Relaxed structures from a DFT study of N on Si's site near the interface of SiO2 on Si(001)

They can include metastable forms and reference structures, such as a clean host or a free molecule. Learned potentials proposed many of the starting structures, and made any amorphous part.

A periodic cell (H6NO86Si165, charge -1), relaxed in r2SCAN:
258
Lattice="12.1738 0 0 0 12.1738 0 -0.3008 0.1299 29.8115" pbc="T T T"
Si 9.35 11.346 0.139
O 3.764 1.398 0.193
O 5.763 6.76 0.422
Si 2.231 0.872 0.53
Si 2.393 8.767 0.498
O 10.398 10.19 0.541
Si 5.155 2.224 0.576
Si 11.64 7.729 0.613
Si 11.833 3.92 0.66
Si 7.1 10.77 0.708
Si 7.42 6.875 0.783
O 9.906 0.454 0.943
Si 9.459 3.396 0.873
Si 4.102 4.27 1.215
N 2.929 7.413 1.487
Si 4.545 6.632 1.584
Si 2.379 10.919 1.671
Si 6.065 0.362 1.909
Si 1.042 2.437 1.889
Si 12.075 5.895 1.891
Si 8.284 5.055 2.043
Si 10.945 9.511 1.951
Si 7.345 8.812 2.061
Si 9.63 1.496 2.188
Si 1.857 6.837 2.872
Si 2.921 3.281 3.062
Si 0.56 10.504 3.148
Si 4.212 11.613 3.096
Si 6.403 4.262 3.22
Si 10.222 5.606 3.322
Si 5.576 7.912 3.339
Si 7.802 0.784 3.428
Si 11.545 1.855 3.422
Si 9.157 9.223 3.427
Si 3.589 1.356 4.414
Si 1.211 8.602 4.421
Si 2.471 5.096 4.461
Si 4.806 9.801 4.54
Si -0.023 0.028 4.688
Si 7.229 2.635 4.702
Si 10.907 3.773 4.655
Si 6.188 6.101 4.687
Si 8.482 11.079 4.69
Si 9.722 7.383 4.752
Si 1.841 0.729 5.92
Si 5.376 1.907 5.929
Si 0.627 4.452 5.889
Si 4.259 5.596 5.94
Si 11.62 8.012 5.949
Si 2.981 9.215 5.9
Si 9.096 3.148 6.036
Si 6.625 10.4 5.969
Si 10.313 11.646 6.046
Si 7.918 6.748 6.102
Si 6.009 0.081 7.308
Si 1.204 2.577 7.264
Si 4.801 3.736 7.309
Si 0.004 6.191 7.339
Si 3.617 7.404 7.311
Si 2.404 11.053 7.288
Si 9.712 1.317 7.373
Si 8.519 4.932 7.441
Si 7.26 8.602 7.38
Si 10.944 9.803 7.357
Si 7.853 0.688 8.683
Si 11.561 1.949 8.679
Si 3 3.137 8.691
Si 6.63 4.317 8.714
Si 10.364 5.561 8.737
Si 1.817 6.781 8.707
Si 5.432 7.979 8.723
Si 9.105 9.19 8.729
Si 0.591 10.459 8.695
Si 4.209 11.625 8.693
Si 3.595 1.293 10.048
Si 1.175 8.607 10.047
Si -0.025 0.12 10.056
Si 7.258 2.5 10.078
Si 10.964 3.737 10.1
Si 2.419 4.947 10.081
Si 6.025 6.133 10.1
Si 9.694 7.349 10.101
Si 4.822 9.811 10.07
Si 8.48 11.045 10.055
Si 5.423 1.878 11.422
Si 9.1 3.138 11.434
Si 11.531 7.975 11.425
Si 2.994 9.178 11.415
Si 6.652 10.43 11.423
Si 10.306 11.677 11.41
Si 1.788 0.698 11.45
Si 0.626 4.317 11.465
Si 4.213 5.53 11.499
Si 7.861 6.714 11.473
Si 10.873 9.811 12.736
Si 2.372 10.996 12.749
Si 6.029 0.074 12.807
Si 9.71 1.329 12.8
Si 4.837 3.666 12.836
Si 0.005 6.145 12.792
Si 3.568 7.38 12.834
Si 7.227 8.581 12.76
Si 1.232 2.511 12.879
Si 8.48 4.896 12.895
Si 5.414 8.002 14.148
Si 9.03 9.229 14.098
Si 0.54 10.345 14.073
Si 4.178 11.573 14.128
Si 7.86 0.764 14.154
Si 11.534 1.923 14.192
Si 10.39 5.544 14.17
Si 1.774 6.721 14.241
Si 3.088 3.029 14.29
Si 6.611 4.247 14.269
Si 9.746 7.432 15.431
Si 8.398 11.08 15.44
Si -0.064 12.169 15.405
Si 6.001 6.186 15.486
Si 4.806 9.793 15.55
Si 3.626 1.113 15.642
Si 10.954 3.732 15.617
Si 2.524 4.907 15.605
Si 1.085 8.562 15.557
Si 7.174 2.406 15.749
Si 7.967 6.614 16.653
Si 10.32 11.447 16.716
Si 1.804 0.098 16.807
Si 2.868 9.346 16.833
Si 6.471 10.924 16.797
Si 8.92 3.573 16.871
Si 0.702 4.321 16.935
Si 11.286 8.47 16.896
Si 5.566 1.05 17.035
Si 4.332 5.576 17.019
O 8.333 5.088 17.123
O 10.778 9.971 17.266
O 2.364 10.821 17.331
O 0.407 5.758 17.642
H 4.831 4.341 17.698
H 10.08 0.165 17.883
O 7.857 7.62 17.937
O 1.266 0.739 18.208
O 1.061 3.327 18.186
O 3.094 8.408 18.181
O 6.89 10.14 18.197
O 9.262 3.12 18.412
O 11.382 7.845 18.407
Si 4.152 7.27 18.693
Si 7.029 8.66 18.849
Si 11.72 6.344 18.876
O 10.361 5.496 19.041
O 5.543 8.046 19.015
Si 1.579 2.068 19.054
Si 4.606 1.319 19.252
O 3.189 2.154 19.27
Si 9.666 4.152 19.604
O 4.335 11.99 19.852
O 0.429 6.31 20.214
O 3.708 6.664 20.168
O 5.58 2.114 20.279
O 7.815 8.789 20.253
O 8.373 4.59 20.442
O 0.764 1.958 20.451
O 10.756 3.412 20.503
H 2.144 10.979 20.632
O 6.03 5.639 20.813
O 10.557 0.857 21.125
O 7.963 1.433 21.101
H 2.427 7.936 21.103
O 8.675 11.114 21.149
Si 3.475 11.355 21.102
Si 11.513 2.178 21.186
Si 4.682 6.281 21.439
Si 7.251 4.877 21.546
Si 6.528 1.99 21.585
Si 8.099 9.666 21.586
Si 9.086 0.411 21.657
Si 0.545 6.949 21.694
O 4.215 10.054 21.721
O 1.746 8.024 21.778
O 11.328 7.691 22.027
O 6.734 3.479 22.188
O 5.052 7.633 22.232
O 3.358 0.312 22.259
O 4.024 5.174 22.421
O 6.708 9.752 22.4
O 9.199 9.03 22.566
Si 5.213 9.188 22.644
O 5.86 1.03 22.72
O 11.749 2.625 22.723
O 0.752 5.726 22.731
O 7.754 5.831 22.755
O 9.875 4.48 23.239
Si 10.402 8.207 23.233
O 9.024 0.495 23.27
Si 4.332 1.062 23.307
O 3.908 2.617 23.305
Si 3.847 4.173 23.697
Si 10.96 3.459 23.87
Si 8.913 5.624 23.869
O 9.768 6.972 24.065
O 4.899 9.309 24.236
O 2.39 4.427 24.322
Si 1.036 5.277 24.252
O 11.308 9.052 24.279
O 11.294 0.112 24.443
Si 9.865 0.851 24.595
O 4.217 0.309 24.75
O 10.119 2.433 24.779
O -0.161 4.303 24.751
O 4.928 4.446 24.875
O 1.679 11.811 25.02
O 1.153 6.565 25.194
O 8.305 5.198 25.289
O 4.662 6.958 25.303
Si 5.348 8.411 25.519
O 6.982 8.419 25.602
Si 0.186 12.014 25.621
Si 3.051 12.135 25.838
O 9.077 0.367 25.889
Si 11.138 9.252 25.891
Si 4.825 5.54 26.075
O 9.531 9.294 26.081
O 11.858 10.641 26.348
O 0.255 1.188 26.55
Si 8 9.226 26.591
O 2.85 1.296 26.738
Si 1.085 7.26 26.653
O 11.814 8.02 26.718
O 2.211 8.425 26.677
O 7.421 10.732 26.744
Si 7.703 5.091 26.78
O 6.21 5.7 26.884
O 4.792 8.93 26.95
O 3.238 10.908 26.885
O 7.505 3.529 27.111
O 3.642 5.148 27.094
Si 8.25 12.058 27.167
Si 1.481 1.814 27.45
Si 3.3 9.369 27.409
O 1.609 3.433 27.551
O 7.257 1.026 27.709
O 8.655 5.901 27.816
O 1.343 6.103 27.782
Si 2.355 4.816 28.047
O 8.041 8.496 28.02
Si 7.241 2.517 28.34
O 9.279 11.691 28.353
Si 8.622 7.208 28.821
O 1.216 1.091 28.874
H -0.282 4.261 29.047
O 3.073 9.164 29.007
O 5.792 2.649 29.057
O 10.153 7.523 29.317
H 6.052 10.537 29.283
O 8.443 2.822 29.364
O 2.802 4.65 29.595
O 0.568 8.513 29.773

A periodic cell (H6NO86Si165, charge -2, net moment 1 μB), relaxed in r2SCAN:
258
Lattice="12.1738 0 0 0 12.1738 0 -0.3008 0.1299 29.8115" pbc="T T T"
O 0.977 8.252 0.066
O 3.769 1.463 0.221
Si 9.321 11.306 0.156
Si 2.508 8.842 0.447
O 10.365 10.126 0.499
Si 2.237 0.924 0.555
Si 5.196 2.247 0.555
Si 11.794 3.926 0.716
Si 11.682 7.65 0.684
Si 7.042 10.731 0.681
Si 9.423 3.364 0.941
O 9.874 0.371 1.024
Si 4.311 4.387 1.108
N 5.074 6.035 1.149
Si 6.854 6.508 1.118
Si 2.348 10.957 1.701
Si 3.84 7.251 1.79
Si 6.059 0.357 1.909
Si 1.07 2.491 1.921
Si 10.883 9.454 1.926
Si 12.088 5.85 2.016
Si 7.084 8.709 2.001
Si 9.63 1.459 2.239
Si 8.209 4.92 2.234
Si 2.99 3.411 3.016
Si 4.175 11.68 3.131
Si 1.874 6.634 3.163
Si 0.509 10.448 3.152
Si 9.006 9.111 3.326
Si 11.562 1.839 3.446
Si 6.326 4.15 3.354
Si 10.187 5.562 3.399
Si 5.314 8.127 3.411
Si 7.775 0.765 3.46
Si 3.57 1.429 4.413
Si 1.173 8.568 4.474
Si 5.992 6.144 4.628
Si 10.861 3.714 4.715
Si 2.385 4.95 4.678
Si 4.725 9.955 4.689
Si 8.425 11.005 4.653
Si -0.047 12.159 4.702
Si 7.178 2.555 4.82
Si 9.638 7.369 4.762
Si 1.812 0.725 5.927
Si 5.314 1.872 6.013
Si 0.539 4.341 6.019
Si 4.195 5.573 6.035
Si 11.547 7.998 5.971
Si 2.908 9.227 5.978
Si 6.601 10.427 6.041
Si 10.258 11.599 6.029
Si 9.051 3.106 6.096
Si 7.782 6.747 6.052
Si 2.345 11.065 7.337
Si 5.966 0.072 7.393
Si 9.663 1.259 7.401
Si 1.144 2.498 7.353
Si 4.764 3.715 7.377
Si 8.43 4.938 7.425
Si -0.062 6.172 7.364
Si 3.558 7.403 7.365
Si 7.198 8.583 7.399
Si 10.888 9.786 7.384
Si 7.815 0.674 8.742
Si 11.496 1.887 8.738
Si 2.952 3.109 8.741
Si 10.282 5.554 8.741
Si 1.749 6.768 8.739
Si 0.529 10.456 8.731
Si 4.157 11.6 8.747
Si 6.593 4.3 8.759
Si 5.382 7.967 8.763
Si 9.048 9.169 8.751
Si -0.08 0.086 10.122
Si 3.558 1.274 10.099
Si 7.231 2.491 10.126
Si 10.9 3.723 10.104
Si 2.365 4.935 10.111
Si 5.982 6.12 10.135
Si 9.643 7.334 10.129
Si 1.123 8.598 10.077
Si 4.775 9.79 10.119
Si 8.434 11.018 10.094
Si 11.484 7.958 11.448
Si 1.748 0.678 11.49
Si 5.391 1.862 11.456
Si 9.066 3.126 11.471
Si 0.566 4.299 11.476
Si 4.167 5.514 11.524
Si 7.817 6.699 11.505
Si 2.946 9.157 11.45
Si 6.61 10.41 11.46
Si 10.254 11.645 11.457
Si 6 0.059 12.835
Si 9.68 1.314 12.828
Si -0.033 6.131 12.809
Si 7.189 8.563 12.793
Si 10.832 9.784 12.777
Si 2.335 10.978 12.783
Si 1.189 2.501 12.899
Si 4.804 3.655 12.854
Si 8.448 4.887 12.926
Si 3.532 7.362 12.864
Si 8.993 9.204 14.138
Si 0.501 10.329 14.107
Si 7.834 0.747 14.179
Si 11.503 1.904 14.222
Si 10.362 5.535 14.198
Si 5.379 7.984 14.181
Si 4.149 11.556 14.151
Si 3.056 3.014 14.304
Si 6.577 4.234 14.29
Si 1.737 6.704 14.265
Si -0.095 12.155 15.439
Si 5.982 6.169 15.513
Si 9.723 7.414 15.47
Si 8.379 11.067 15.464
Si 10.935 3.724 15.631
Si 2.508 4.896 15.616
Si 1.056 8.548 15.581
Si 4.781 9.783 15.576
Si 3.597 1.105 15.653
Si 7.155 2.393 15.759
Si 7.947 6.585 16.682
Si 10.292 11.431 16.749
Si 1.784 0.088 16.821
Si 2.84 9.345 16.848
Si 6.451 10.915 16.809
Si 8.904 3.554 16.87
Si 0.692 4.311 16.937
Si 11.264 8.463 16.923
Si 5.553 1.038 17.024
Si 4.309 5.569 17.041
O 8.309 5.061 17.172
O 10.751 9.958 17.315
O 2.335 10.813 17.365
O 0.417 5.756 17.647
H 4.804 4.35 17.752
H 10.045 0.144 17.918
O 7.835 7.591 17.97
O 1.26 0.739 18.226
O 1.057 3.333 18.205
O 3.07 8.415 18.204
O 6.889 10.134 18.212
O 9.28 3.081 18.403
O 11.377 7.833 18.436
Si 4.134 7.281 18.696
Si 11.729 6.329 18.878
Si 7.018 8.654 18.859
O 10.38 5.467 19.037
O 5.524 8.059 19.033
Si 1.584 2.071 19.057
Si 4.618 1.33 19.226
O 3.193 2.153 19.28
Si 9.667 4.127 19.581
O 4.37 12.001 19.849
O 5.611 2.139 20.233
O 0.435 6.287 20.221
O 3.691 6.697 20.185
O 7.815 8.785 20.264
O 8.351 4.587 20.375
O 0.772 1.964 20.459
O 10.729 3.392 20.521
H 2.183 10.962 20.623
O 6.017 5.667 20.793
O 10.579 0.844 21.15
O 7.995 1.462 21.095
H 2.42 7.925 21.105
O 8.681 11.129 21.122
Si 3.502 11.377 21.093
Si 11.522 2.174 21.189
Si 4.686 6.328 21.436
Si 6.55 2.026 21.541
Si 7.255 4.904 21.49
Si 8.127 9.678 21.575
Si 9.095 0.416 21.653
Si 0.554 6.924 21.698
O 1.744 8.011 21.786
O 4.252 10.108 21.767
O 11.333 7.652 22.047
O 3.353 0.364 22.219
O 6.745 3.513 22.154
O 5.081 7.673 22.227
O 4.021 5.243 22.436
O 6.753 9.776 22.414
O 9.248 9.065 22.549
O 5.868 1.071 22.671
O 11.775 2.626 22.723
O 0.776 5.696 22.728
O 7.805 5.871 22.667
Si 5.257 9.221 22.659
Si 4.339 1.129 23.24
O 3.913 2.682 23.229
O 9.953 4.54 23.167
Si 10.421 8.217 23.239
O 9.009 0.476 23.27
Si 3.86 4.218 23.686
Si 10.972 3.478 23.84
Si 8.941 5.638 23.797
O 9.745 7.004 24.079
Si 1.043 5.27 24.257
O 11.35 9.056 24.271
O 4.979 9.328 24.257
O 11.294 0.187 24.442
O 2.418 4.454 24.356
Si 9.844 0.885 24.584
O 4.239 0.414 24.696
O 10.064 2.479 24.719
O -0.145 4.284 24.755
O 4.962 4.458 24.85
O 1.684 11.951 24.947
O 8.289 5.097 25.154
O 1.115 6.576 25.179
O 4.748 6.976 25.309
Si 5.423 8.431 25.541
Si 0.208 12.104 25.599
O 7.053 8.421 25.668
Si 3.066 12.235 25.762
O 9.095 0.397 25.9
Si 11.198 9.306 25.878
Si 4.904 5.546 26.058
O 9.593 9.365 26.067
O -0.244 10.7 26.305
O 0.282 1.259 26.557
Si 1.129 7.3 26.623
O 2.272 8.447 26.565
Si 8.083 9.243 26.633
O 2.875 1.351 26.727
Si 7.798 5.072 26.688
O 11.874 8.091 26.737
O 3.283 10.954 26.712
O 6.305 5.669 26.839
O 7.468 10.734 26.779
O 4.825 8.968 26.948
O 7.626 3.534 27.124
O 3.721 5.172 27.086
Si 8.273 12.081 27.182
Si 3.313 9.448 27.295
Si 1.517 1.868 27.466
O 8.86 5.956 27.544
O 1.673 3.487 27.598
O 7.261 1.043 27.689
O 1.425 6.161 27.76
Si 2.434 4.878 28.05
O 8.221 8.525 28.061
Si 7.266 2.528 28.336
O 9.287 11.74 28.385
Si 8.693 7.108 28.697
O 1.249 1.129 28.878
O 2.99 9.394 28.869
O 5.791 2.659 28.996
H 11.859 4.313 29.108
H 6.007 10.61 29.22
O 8.42 2.79 29.42
O 10.125 7.354 29.446
O 7.369 6.6 29.486
O 2.9 4.773 29.598

A periodic cell (H6NO86Si165, charge -2, net moment 1 μB), relaxed in r2SCAN:
258
Lattice="12.1738 0 0 0 12.1738 0 -0.3008 0.1299 29.8115" pbc="T T T"
Si 9.338 11.346 0.148
O 3.753 1.397 0.185
O 5.753 6.76 0.421
Si 2.221 0.872 0.537
Si 2.381 8.766 0.504
O 10.389 10.19 0.545
Si 5.142 2.222 0.581
Si 11.63 7.729 0.618
Si 11.823 3.919 0.665
Si 7.088 10.77 0.715
Si 7.409 6.874 0.791
O 9.896 0.458 0.941
Si 9.448 3.396 0.878
Si 4.103 4.267 1.235
N 2.918 7.41 1.483
Si 4.535 6.634 1.587
Si 2.369 10.918 1.675
Si 6.053 0.362 1.915
Si 1.035 2.438 1.895
Si 12.065 5.894 1.895
Si 8.274 5.055 2.048
Si 10.937 9.511 1.957
Si 7.335 8.812 2.067
Si 9.62 1.497 2.193
Si 1.847 6.836 2.877
Si 2.911 3.28 3.069
Si 4.2 11.613 3.103
Si 6.391 4.263 3.222
Si 0.55 10.503 3.153
Si 10.214 5.605 3.328
Si 5.562 7.915 3.341
Si 7.793 0.784 3.432
Si 11.536 1.854 3.426
Si 9.148 9.223 3.432
Si 3.578 1.355 4.425
Si 1.202 8.6 4.426
Si 2.46 5.095 4.468
Si 4.795 9.802 4.549
Si -0.033 0.027 4.694
Si 7.217 2.635 4.707
Si 10.898 3.771 4.661
Si 6.174 6.103 4.69
Si 8.472 11.079 4.696
Si 9.712 7.383 4.756
Si 1.831 0.727 5.928
Si 5.367 1.905 5.938
Si 0.619 4.449 5.896
Si 4.248 5.596 5.948
Si 2.971 9.213 5.908
Si 9.084 3.146 6.042
Si 11.611 8.013 5.954
Si 6.615 10.4 5.977
Si 7.906 6.749 6.106
Si 10.303 11.646 6.053
Si 6.002 0.082 7.313
Si 1.195 2.576 7.271
Si 4.792 3.736 7.313
Si -0.005 6.191 7.343
Si 3.608 7.405 7.316
Si 2.395 11.053 7.292
Si 9.701 1.316 7.38
Si 8.507 4.932 7.445
Si 7.25 8.602 7.384
Si 10.934 9.802 7.364
Si 7.844 0.687 8.693
Si 11.551 1.948 8.689
Si 2.991 3.135 8.697
Si 6.62 4.315 8.72
Si 10.353 5.56 8.741
Si 1.807 6.781 8.712
Si 5.422 7.978 8.728
Si 9.095 9.19 8.737
Si 0.582 10.458 8.703
Si 4.2 11.625 8.696
Si -0.034 0.119 10.065
Si 3.587 1.292 10.058
Si 7.249 2.499 10.089
Si 10.953 3.737 10.107
Si 2.408 4.948 10.088
Si 6.016 6.132 10.109
Si 9.684 7.347 10.109
Si 1.166 8.606 10.056
Si 4.813 9.811 10.077
Si 8.473 11.043 10.066
Si 5.415 1.876 11.43
Si 9.091 3.135 11.441
Si 11.523 7.971 11.43
Si 2.988 9.176 11.423
Si 6.643 10.429 11.43
Si 10.299 11.674 11.417
Si 1.781 0.697 11.458
Si 0.616 4.315 11.47
Si 4.204 5.528 11.505
Si 7.852 6.71 11.48
Si 10.866 9.807 12.745
Si 6.023 0.073 12.813
Si 9.705 1.326 12.808
Si 4.828 3.665 12.839
Si -0.003 6.143 12.8
Si 3.561 7.377 12.841
Si 7.218 8.577 12.765
Si 2.364 10.995 12.757
Si 1.221 2.51 12.886
Si 8.474 4.894 12.903
Si 9.021 9.226 14.108
Si 0.532 10.342 14.085
Si 4.172 11.571 14.136
Si 7.855 0.759 14.165
Si 11.527 1.917 14.207
Si 10.385 5.542 14.185
Si 5.407 8 14.158
Si 3.08 3.023 14.297
Si 6.602 4.243 14.274
Si 1.767 6.716 14.253
Si 9.74 7.43 15.443
Si -0.072 12.164 15.418
Si 5.998 6.181 15.492
Si 8.393 11.076 15.451
Si 10.948 3.729 15.625
Si 2.516 4.903 15.612
Si 1.078 8.559 15.566
Si 4.798 9.791 15.56
Si 3.616 1.11 15.651
Si 7.171 2.402 15.756
Si 7.962 6.607 16.66
Si 10.313 11.442 16.725
Si 1.798 0.088 16.815
Si 2.86 9.345 16.841
Si 6.463 10.922 16.802
Si 8.915 3.572 16.875
Si 0.696 4.312 16.938
Si 11.28 8.473 16.903
Si 5.562 1.044 17.037
Si 4.328 5.571 17.023
O 8.33 5.086 17.152
O 10.773 9.97 17.295
O 2.355 10.814 17.359
H 4.831 4.347 17.722
O 0.402 5.746 17.658
H 10.07 0.159 17.893
O 7.847 7.611 17.95
O 1.26 0.733 18.219
O 1.053 3.326 18.202
O 3.087 8.407 18.195
O 6.881 10.136 18.208
O 9.264 3.117 18.42
O 11.38 7.841 18.416
Si 4.144 7.265 18.693
Si 11.718 6.341 18.882
Si 7.019 8.655 18.852
O 5.534 8.041 19.033
Si 1.572 2.063 19.059
O 10.358 5.498 19.067
Si 4.601 1.317 19.248
O 3.18 2.148 19.287
Si 9.659 4.149 19.609
O 4.336 11.989 19.862
O 0.429 6.313 20.223
O 3.698 6.66 20.174
O 5.571 2.113 20.285
O 7.806 8.784 20.261
O 8.364 4.583 20.449
O 0.754 1.952 20.46
O 10.74 3.407 20.522
H 2.139 10.977 20.634
O 6.022 5.636 20.822
O 10.55 0.852 21.139
O 7.955 1.431 21.111
H 2.417 7.941 21.112
Si 3.469 11.354 21.102
Si 11.505 2.174 21.193
O 8.666 11.11 21.158
Si 4.672 6.279 21.44
Si 6.517 1.988 21.588
Si 7.243 4.872 21.55
Si 8.089 9.661 21.589
Si 9.077 0.407 21.664
Si 0.539 6.947 21.701
O 4.204 10.051 21.728
O 1.749 8.012 21.802
O 11.325 7.696 22.033
O 6.725 3.475 22.196
O 5.043 7.628 22.24
O 3.347 0.307 22.266
O 4.014 5.171 22.425
O 6.699 9.749 22.407
O 9.188 9.027 22.573
Si 5.203 9.184 22.647
O 5.85 1.028 22.726
O 11.745 2.619 22.733
O 0.73 5.722 22.741
O 7.747 5.825 22.762
O 9.869 4.475 23.247
Si 10.394 8.207 23.237
O 9.013 0.489 23.278
Si 4.322 1.059 23.31
O 3.897 2.614 23.31
Si 3.837 4.171 23.698
Si 10.953 3.453 23.876
Si 8.907 5.62 23.874
O 9.763 6.967 24.067
O 4.889 9.308 24.24
O 2.379 4.424 24.323
Si 1.024 5.273 24.26
O 11.297 9.052 24.285
O 11.285 0.109 24.448
Si 9.854 0.846 24.602
O 4.207 0.307 24.753
O 10.109 2.429 24.784
O -0.17 4.297 24.762
O 4.918 4.445 24.877
O 1.669 11.808 25.024
O 1.143 6.561 25.201
O 8.299 5.197 25.295
O 4.652 6.957 25.304
Si 5.339 8.409 25.522
O 6.973 8.419 25.604
Si 0.177 12.014 25.627
Si 3.042 12.133 25.842
O 9.07 0.363 25.896
Si 11.129 9.25 25.898
Si 4.815 5.538 26.077
O 9.521 9.292 26.087
O 11.849 10.639 26.354
O 0.247 1.188 26.553
Si 7.989 9.224 26.597
O 2.841 1.293 26.741
Si 1.078 7.257 26.659
O 11.806 8.018 26.722
O 2.203 8.423 26.677
O 7.412 10.731 26.745
Si 7.694 5.09 26.786
O 6.201 5.701 26.884
O 3.231 10.904 26.885
O 4.783 8.928 26.952
O 7.491 3.528 27.113
O 3.631 5.148 27.093
Si 8.24 12.056 27.175
Si 3.29 9.366 27.414
Si 1.472 1.813 27.457
O 1.603 3.432 27.552
O 7.246 1.027 27.708
O 8.644 5.901 27.821
O 1.336 6.101 27.787
O 8.028 8.492 28.023
Si 2.35 4.814 28.057
Si 7.228 2.517 28.345
O 9.267 11.687 28.359
Si 8.611 7.207 28.832
O 1.205 1.087 28.877
O 3.061 9.163 29.008
O 5.778 2.646 29.057
H -0.293 4.257 29.051
O 10.144 7.525 29.316
H 6.048 10.539 29.285
O 8.431 2.823 29.364
O 2.802 4.648 29.599
O 0.558 8.512 29.771
